DFT results

Within PW91, a neutral hydrogen interstitial (Hᵢ) in Si-I (pure-element reservoirs, 32-atom supercell) (remark: doubtful: it includes the strain energy of another functional's geometry) is found to have an E_f of 1.6 eV. A lead-on-gallium substitution (Pb_Ga) in trigonal AlGaInN₃ (space group P3m1) (1 out of 4) was studied in HSEsol (remark: doubtful), where its M_tot per cell equals 0.500 μB and its maximum atom-resolved spin moment equals 0.081 μB. Within WC, an aluminum-on-silicon substitution (Al_Si) (site 1 of 2) in monoclinic SnGeSi₂O₈ (space group Pm) (25% Al substitution) is found to have a calculated maximum gap around the Fermi energy of 2.377 eV and a calculated gap between the highest occupied and lowest unoccupied levels of 0.000 eV. Within PBE, a (1 1 0) slab of β-brass (ZnCu) (space group Pm3̄m) (film 6.3 angstroms in thickness) is found to have an E_vac − E_F of 4.6 eV. Within optB88-vdW, a gold-on-mercury substitution (Au_Hg) in B2 HgLi (1 out of 16) is found to have a near-Fermi-level density of states (DOS, window half-width ≈ 0.4 eV) of 0.321 states/eV per atom. monoclinic TiW₂ZrC₄(0 1 0) surface (space group C2/m) (film 7.8 angstroms in thickness) was studied in PBE, where its surface energy σ equals 2.9 J m-2. TiSiN2O (space group Cc) was studied in PBEsol, where its average bond length from Si to its 4 closest atoms equals 1.710 Å. tetragonal PtSi₄(1 0 1) surface (space group P4/nbm) (film 5.4 angstroms in thickness) was studied in PET-OMat-S (machine-learned potential), where its surface energy σ equals 0.9 J m-2.